Formula, Space group, Functional, Remark, Result
MgHf2S4, C2/m, DFT (r2SCAN), -, formation energy from the elements -1.68 eV per atom
L12 Ni3Ge, -, DFT (r2SCAN), -, D_calc 9.37 g/cm^3; energy above the convex hull of competing phases -38 meV per atom; E_coh 4.70 eV per atom; D(EF) 0.53 per eV per atom
RbSn2Br5, I4/mcm, r²SCAN+rVV10, -, min. optical phonon freq. (Γ point) -11 cm^-1; maximum phonon frequency ω_max at Γ (with NAC) 188 cm^-1
ThNb2Ge2C, P4/mmm, r²SCAN+rVV10, -, ν_NQR of the highest-frequency ⁹³Nb line 23.53 MHz
BaRhSi, Pnma, DFT (r2SCAN), -, D_calc 5.50 g/cm^3; energy above the convex hull of competing phases 121 meV per atom; E_coh 4.78 eV per atom; D(EF) 0.25 per eV per atom
LiBF4 (lithium borofluoride), I-4, DFT (r2SCAN), without LO-TO splitting, top zone-centre optical mode 1049 cm^-1
arsenopyrite-type RuSbTe, -, r²SCAN+rVV10, without LO-TO splitting, top zone-centre optical mode 258 cm^-1
ZrTeS, P-3m1, r²SCAN+rVV10, -, magnetic moment 0.00 μB/atom